When interstitial B in a heterostructure of amorphous HfO2 between TiN(001) electrodes (1.3 Å from the outermost atomic plane of the electrode at interface 1, 8.6×10¹³ cm⁻²) is calculated with LAK (remark: one site in one model; not checked against measurements), the formation energy at the electrode's Fermi level (against α-rhombohedral B) is 2.21 eV.

We ran DFT-r2SCAN on interstitial F in a heterostructure of amorphous SiO2 between TaN(001) electrodes carrying 4.0 extra O per square nanometre (1.7 Å from the outermost atomic plane of the electrode at interface 1, 8.0×10¹³ cm⁻²) (remark: one site in one model; not checked against measurements) and found that its defect formation energy, EF set by the metal electrode, μ from the total energy of the F2 molecule is -4.28 eV.

We ran LAK on H interstitial in a Mo(110)/monoclinic HfO2(010)/Mo(110) stack (in m-HfO2, 3.5 Å from the electrode surface plane at interface 1, areal density 9.4×10¹³ cm⁻²) (remark: one site in one model; the defect moves or rebonds away from this site; only one void was searched; not checked against measurements) and found that its defect formation energy, EF set by the metal electrode, μ from the total energy of the H2 molecule is 0.47 eV.

When Mg on Hf's site in a stack of amorphous HfO2 between Ru(0001) electrodes (2.9 Å from the electrode's outer plane at interface 1, at a site bonded to 5 O + 3 Ru, 10.5×10¹³ per cm²) is calculated with LAK (remark: one site in one model; includes a wider rearrangement of the stack; far spins add noise; not checked against measurements), the E_f(EF = EF,electrode) relative to hcp Mg and hcp Hf is 1.97 eV.